Simulation summary

* ordered Sn1.5Si1.5N4 (Pm), under biaxial strain of -1.2% in the (010) plane: r²SCAN (remark: doubtful) directional harmonic mean hole mass ⟨1/m_h*⟩⁻¹ 2.506 m_0
* Li3PS2Se2 (Fmm2): rSCAN directional harmonic mean hole mass ⟨1/m_h*⟩⁻¹ 1.483 m_0
* Si5Ge3 (P-43m), +1.2% biaxial strain in the (111) plane: GGA-PBE directional harmonic mean hole mass ⟨1/m_h*⟩⁻¹ 0.159 m_0, strain-induced change in total energy 3.622 meV per atom, half-trace of the in-plane stress tensor (compression negative) 2.183 GPa
* SrHfO3 (strontium hafnate) (Imma), under biaxial strain of -1.5% in the (001) plane: GGA-PBE (remark: doubtful) directional harmonic mean hole mass ⟨1/m_h*⟩⁻¹ 2.281 m_0
* PbZrS3 (Pnma), -2.4% biaxial strain in the (010) plane: GGA-PBE directional harmonic mean hole mass ⟨1/m_h*⟩⁻¹ 0.857 m_0, strain-induced change in total energy 5.335 meV per atom, half-trace of the in-plane stress tensor (compression negative) -1.421 GPa
* Ga2SiO5 (Pnnm): GGA-PBE (remark: doubtful) directional harmonic mean hole mass ⟨1/m_h*⟩⁻¹ 4.307 m_0
* MgSbF5 (P2_1/c), under biaxial strain of +1.6% in the (010) plane: DFT-LDA directional harmonic mean hole mass ⟨1/m_h*⟩⁻¹ 4.021 m_0, strain-induced change in total energy 1.519 meV per atom, half-trace of the in-plane stress tensor (compression negative) 1.178 GPa
* Pb2BiNbO6 (Amm2), using the Ba2BiNbO6 cell parameters: r²SCAN directional harmonic mean hole mass ⟨1/m_h*⟩⁻¹ 0.609 m_0